{"formula": "Tl₂DyInI₆", "sg": "No. 146", "xc": "r2SCAN+rVV10", "main component V_zz of the EFG tensor at In [×10²¹ V/m²]": 1.78, "EFG asymmetry parameter η at the In site": 0.00, "magnitude of the In quadrupole coupling constant [MHz]": 33.1, "highest In NQR frequency [MHz]": 5.52}
{"formula": "Mg₂RuIrP₂", "sg": "No. 72", "xc": "DFT-r2SCAN", "mean Mg Bader volume [Å3]": 6.0, "mean Ru Bader volume [Å3]": 16.9, "mean Ir Bader volume [Å3]": 19.9, "mean P Bader volume [Å3]": 22.6}